Simulation summary

## tetragonal Cu9GaAl2 (space group P4/mmm, tetragonal)
r2SCAN meta-GGA results
imaginary part of the interband dielectric function at 3 eV: 11
imaginary part of the interband dielectric function at 5 eV: 7.3

## rhombohedral Rb2Zn3ScF12 (space group R-3m, rhombohedral)
r2SCAN meta-GGA results
imaginary part of the interband dielectric function at 3 eV: 0.13
imaginary part of the interband dielectric function at 5 eV: 0.05

## monoclinic La8AgSn2 (space group C2/m, monoclinic)
r2SCAN meta-GGA results
imaginary part of the interband dielectric function at 0.5 eV: 84
imaginary part of the interband dielectric function at 0.75 eV: 53
imaginary part of the interband dielectric function at 1 eV: 39
imaginary part of the interband dielectric function at 1.25 eV: 33
imaginary part of the interband dielectric function at 1.5 eV: 27
imaginary part of the interband dielectric function at 2 eV: 18

## Ti3Pd2Si3 (space group Cmcm)
r2SCAN meta-GGA results
imaginary part of the interband dielectric function at 0.5 eV: 46
imaginary part of the interband dielectric function at 0.75 eV: 43
imaginary part of the interband dielectric function at 1 eV: 34
imaginary part of the interband dielectric function at 1.25 eV: 29
imaginary part of the interband dielectric function at 1.5 eV: 27
imaginary part of the interband dielectric function at 2 eV: 19

## tetragonal RhPd2In4 (space group I4/mmm, tetragonal)
r2SCAN meta-GGA results
imaginary part of the interband dielectric function at 0.5 eV: 47
imaginary part of the interband dielectric function at 0.75 eV: 21
imaginary part of the interband dielectric function at 1 eV: 11
imaginary part of the interband dielectric function at 1.25 eV: 9.3
imaginary part of the interband dielectric function at 1.5 eV: 8.9
imaginary part of the interband dielectric function at 2 eV: 8.9

## Y2Rh5Zn2Ga (space group P4/mbm)
r2SCAN meta-GGA results
imaginary part of the interband dielectric function at 0.5 eV: 74
imaginary part of the interband dielectric function at 0.75 eV: 36
imaginary part of the interband dielectric function at 1 eV: 20
imaginary part of the interband dielectric function at 1.25 eV: 23
imaginary part of the interband dielectric function at 1.5 eV: 28
imaginary part of the interband dielectric function at 2 eV: 17

## FeTi6N4 (space group Cmcm)
r2SCAN meta-GGA results
imaginary part of the interband dielectric function at 0.5 eV: 60
imaginary part of the interband dielectric function at 0.75 eV: 41
imaginary part of the interband dielectric function at 1 eV: 32
imaginary part of the interband dielectric function at 1.25 eV: 33
imaginary part of the interband dielectric function at 1.5 eV: 27
imaginary part of the interband dielectric function at 2 eV: 20

## tetragonal SrCu4Al8 (space group I4/mmm, tetragonal)
r2SCAN meta-GGA results
imaginary part of the interband dielectric function at 0.5 eV: 80
imaginary part of the interband dielectric function at 0.75 eV: 57
imaginary part of the interband dielectric function at 1 eV: 47
imaginary part of the interband dielectric function at 1.25 eV: 41
imaginary part of the interband dielectric function at 1.5 eV: 42
imaginary part of the interband dielectric function at 2 eV: 36

## cubic La2FeGa6 (space group Fm-3m, cubic)
r2SCAN meta-GGA results
imaginary part of the interband dielectric function at 3 eV: 18
imaginary part of the interband dielectric function at 5 eV: 10

## cubic Ag3ZrTe4 (space group P-43m, cubic)
r2SCAN+rVV10 results
imaginary part of the interband dielectric function at 0.5 eV: 12
imaginary part of the interband dielectric function at 0.75 eV: 3.7
imaginary part of the interband dielectric function at 1 eV: 4.7
imaginary part of the interband dielectric function at 1.25 eV: 2.9
imaginary part of the interband dielectric function at 1.5 eV: 1.3
imaginary part of the interband dielectric function at 2 eV: 0.11

## pyrochlore Cu2Hg2SF6
r2SCAN meta-GGA results
imaginary part of the interband dielectric function at 3 eV: 0.21
imaginary part of the interband dielectric function at 5 eV: 2.0

## tetragonal Ca2Pd3AgAl4 (space group P-4m2, tetragonal)
r2SCAN meta-GGA results
imaginary part of the interband dielectric function at 3 eV: 4.2
imaginary part of the interband dielectric function at 5 eV: 5.3

## tetragonal TaNbPdPt (space group P4mm, tetragonal)
r2SCAN meta-GGA results
imaginary part of the interband dielectric function at 3 eV: 22
imaginary part of the interband dielectric function at 5 eV: 14

## tetragonal Sc2PtAl8 (space group P4/mmm, tetragonal)
r2SCAN meta-GGA results
imaginary part of the interband dielectric function at 3 eV: 17
imaginary part of the interband dielectric function at 5 eV: 9.4

## beta1-Mg3In
r2SCAN meta-GGA results
imaginary part of the interband dielectric function at 0.5 eV: 128
imaginary part of the interband dielectric function at 0.75 eV: 89
imaginary part of the interband dielectric function at 1 eV: 63
imaginary part of the interband dielectric function at 1.25 eV: 49
imaginary part of the interband dielectric function at 1.5 eV: 34
imaginary part of the interband dielectric function at 2 eV: 21

## tetragonal TiV2W (space group P4/mmm, tetragonal)
r2SCAN meta-GGA results
imaginary part of the interband dielectric function at 3 eV: 20
imaginary part of the interband dielectric function at 5 eV: 12

## tetragonal ordered La2Mg0.5Zn0.5 (space group P4/mmm, tetragonal)
r2SCAN meta-GGA results
imaginary part of the interband dielectric function at 0.5 eV: 69
imaginary part of the interband dielectric function at 0.75 eV: 49
imaginary part of the interband dielectric function at 1 eV: 39
imaginary part of the interband dielectric function at 1.25 eV: 31
imaginary part of the interband dielectric function at 1.5 eV: 29
imaginary part of the interband dielectric function at 2 eV: 24

## orthorhombic Hf5Ru6Al (space group Immm, orthorhombic)
r2SCAN meta-GGA results
imaginary part of the interband dielectric function at 3 eV: 18
imaginary part of the interband dielectric function at 5 eV: 15

## VW (space group Cmmm)
r2SCAN meta-GGA results
imaginary part of the interband dielectric function at 0.5 eV: 36
imaginary part of the interband dielectric function at 0.75 eV: 26
imaginary part of the interband dielectric function at 1 eV: 25
imaginary part of the interband dielectric function at 1.25 eV: 27
imaginary part of the interband dielectric function at 1.5 eV: 29
imaginary part of the interband dielectric function at 2 eV: 24

## Sr2LaAu2 (space group P4/mbm)
r2SCAN meta-GGA results
imaginary part of the interband dielectric function at 3 eV: 3.9
imaginary part of the interband dielectric function at 5 eV: 6.3

## orthorhombic Sc2Cu2Ga3 (space group Cmcm, orthorhombic)
r2SCAN meta-GGA results
imaginary part of the interband dielectric function at 3 eV: 9.6
imaginary part of the interband dielectric function at 5 eV: 11

## monoclinic NbPd2Pt4 (space group C2/m, monoclinic)
r2SCAN meta-GGA results
imaginary part of the interband dielectric function at 3 eV: 19
imaginary part of the interband dielectric function at 5 eV: 6.3

## tetragonal MgNi5Ga4 (space group P4/mmm, tetragonal)
r2SCAN meta-GGA results
imaginary part of the interband dielectric function at 0.5 eV: 49
imaginary part of the interband dielectric function at 0.75 eV: 18
imaginary part of the interband dielectric function at 1 eV: 8.5
imaginary part of the interband dielectric function at 1.25 eV: 7.5
imaginary part of the interband dielectric function at 1.5 eV: 7.6
imaginary part of the interband dielectric function at 2 eV: 9.1

## tetragonal YHfRh2 (space group P4/mmm, tetragonal)
r2SCAN meta-GGA results
imaginary part of the interband dielectric function at 3 eV: 9.8
imaginary part of the interband dielectric function at 5 eV: 12

## orthorhombic YNiPd (space group Imma, orthorhombic)
r2SCAN meta-GGA results
imaginary part of the interband dielectric function at 3 eV: 12
imaginary part of the interband dielectric function at 5 eV: 7.5

## rhombohedral Ca4Zn3 (space group R-3m, rhombohedral)
r2SCAN meta-GGA results
imaginary part of the interband dielectric function at 0.5 eV: 131
imaginary part of the interband dielectric function at 0.75 eV: 82
imaginary part of the interband dielectric function at 1 eV: 29
imaginary part of the interband dielectric function at 1.25 eV: 17
imaginary part of the interband dielectric function at 1.5 eV: 11
imaginary part of the interband dielectric function at 2 eV: 6.5

## Ti3Zn4Al2 (space group C2/m)
r2SCAN meta-GGA results
imaginary part of the interband dielectric function at 3 eV: 11
imaginary part of the interband dielectric function at 5 eV: 23

## Cs2RbCdF6 (space group Fm-3m)
r2SCAN meta-GGA results
imaginary part of the interband dielectric function at 3 eV: 0.00
imaginary part of the interband dielectric function at 5 eV: 0.00

## tetragonal La4Pt (space group I4/m, tetragonal)
r2SCAN meta-GGA results
imaginary part of the interband dielectric function at 0.5 eV: 75
imaginary part of the interband dielectric function at 0.75 eV: 57
imaginary part of the interband dielectric function at 1 eV: 42
imaginary part of the interband dielectric function at 1.25 eV: 38
imaginary part of the interband dielectric function at 1.5 eV: 33
imaginary part of the interband dielectric function at 2 eV: 22

## GdMg3 (space group Fm-3m)
r2SCAN meta-GGA results
imaginary part of the interband dielectric function at 0.5 eV: 38
imaginary part of the interband dielectric function at 0.75 eV: 30
imaginary part of the interband dielectric function at 1 eV: 32
imaginary part of the interband dielectric function at 1.25 eV: 41
imaginary part of the interband dielectric function at 1.5 eV: 28
imaginary part of the interband dielectric function at 2 eV: 23

## cubic Nb4Zn2C (space group Fd-3m, cubic)
r2SCAN meta-GGA results
imaginary part of the interband dielectric function at 3 eV: 18
imaginary part of the interband dielectric function at 5 eV: 9.5

## SrPd6In6 (space group Immm)
r2SCAN meta-GGA results
imaginary part of the interband dielectric function at 0.5 eV: 102
imaginary part of the interband dielectric function at 0.75 eV: 46
imaginary part of the interband dielectric function at 1 eV: 33
imaginary part of the interband dielectric function at 1.25 eV: 25
imaginary part of the interband dielectric function at 1.5 eV: 19
imaginary part of the interband dielectric function at 2 eV: 17